At the ωB97M-V/SMD//B3LYP-D4 level, the second transition state in the aqueous cleavage of the In-O bond of In(OH)2(H2O)-OSn(OH)3 (a cluster model of an oxide of In, Ga, Zn or Sn, such as IGZO or ITO) by HF2⁻ (3 further explicit waters, etchant at 1 mol/L, a path on which the metal first binds the new group; at this point: In-F forms and In-O breaks) shows a Wiberg bond index of the In–O bond to the leaving group of 0.41, an IAO net charge q(In) of the central atom of 1.62 e, an IAO atomic charge on the departing O atom of -0.88 e and an In-F Wiberg bond order (forming bond) of 0.16.

At the ωB97M-V/SMD//B3LYP-D4 level, the intermediate in the aqueous cleavage of the In-O bond of In(OH)2(H2O)-OZn(OH)(H2O)2 (a cluster model of an oxide of In, Ga, Zn or Sn, such as IGZO or ITO) by HCl (3 further explicit waters, etchant at 1 mol/L, its parts already together, a path on which the metal first binds the new group; at this point: with the bond whole and a new group other than water on the metal) shows a Wiberg bond index of the In–O bond to the leaving group of 0.35, an IAO net charge q(In) of the central atom of 1.43 e, an IAO atomic charge on the departing O atom of -0.99 e and a new-bond In–Cl Wiberg index of 0.63.

At the ωB97M-V/SMD//B3LYP-D4 level, the first intermediate in the aqueous cleavage of the In-O bond of [In(OH)3-OSi(OH)3]⁻ (a cluster model of a silicate of In) by H2O2 (keeping its O-O bond) (3 further explicit waters, etchant at 1 mol/L, a path on which the metal first binds the new group; at this point: with the bond whole and a new group other than water on the metal) shows a Wiberg bond index of the In–O bond to the leaving group of 0.38.

At the ωB97M-V/SMD//B3LYP-D4 level, the second transition state for In–O bond cleavage in In(OH)2(H2O)-OIn(OH)2(H2O) (In2O3 cluster model) by H2SO4 in aqueous solution (3 further explicit waters, etchant at 1 mol/L, its parts already together, a path on which the metal first binds the new group; at this point: In-O breaks) shows a Wiberg bond index of the In–O bond to the leaving group of 0.13, an IAO net charge q(In) of the central atom of 1.58 e and an IAO atomic charge on the departing O atom of -0.90 e.